compound	space group	case	method	remark	result
CsNbO₃	P4mm, tetragonal	-	MS2	-	calculated band-gap energy 1.95 eV
CoNi₂Ga	P4/mmm, tetragonal	-	MACE-MPA-0 (machine-learned potential)	-	lowest Γ-point phonon frequency excluding acoustic modes (imaginary reported as negative) 147.7 1/cm
ordered Lu₂Te₁.₅S₁.₅	Pm, monoclinic	-	PBEsol+D3(BJ)	-	reciprocal of the direction-averaged inverse hole effective mass 0.315 m_0
AgPtNiZn	I4̄m2, tetragonal	same cell size and shape as MgPtNiZn	HSE12	-	DOS within ~0.2 eV of E_F 0.224 states/eV per atom; spin polarization near the Fermi level -3.92 %; maximum atom-resolved spin moment 0.959 μB
Pt₃CuAl₂	P3m1, trigonal	-	EAM (force field)	doubtful: it relaxed to a cell whose proportions differ from the given one's by over 8%	lowest Γ-point phonon frequency excluding acoustic modes (imaginary reported as negative) 34.55 1/cm
ordered Rb₀.₅K₁.₅S	P4̄m2, tetragonal	-	DFT (r2SCAN)	-	lowest Γ-point phonon frequency excluding acoustic modes (imaginary reported as negative) 67.41 1/cm; directionally averaged lattice thermal conductivity κ_L at 300 K 1.978 W/m-K; phonon thermal conductivity perpendicular to the c-axis at 300 K 2.072 W/m-K; κ_ph ∥ c at 300 K 1.789 W/m-K; average lattice thermal conductivity of the isotopically pure crystal at 300 K 1.983 W/m-K
CaLaCuGa	F4̄3m, cubic	-	DFT (PBEsol)	-	E_f -0.30 eV atom⁻¹
Sr₂FeCuO₆	R3̄, rhombohedral	-	MACE-MPA-0 (machine-learned potential)	doubtful; without LO-TO splitting	maximum zone-center phonon frequency (no LO-TO splitting) 430 1/cm